First-principles data

compound & space group & theory & result \\
\hline
Nb3Cu2 & I4/mmm & SevenNet-l3i5 (machine-learned potential) & heat of formation 0.03 eV atom⁻¹ \\
orthorhombic YBO$_{2}$S & Cmc2$_{1}$, orthorhombic & r2SCAN+D3(BJ) & CBM effective mass 1.93 m_0 \\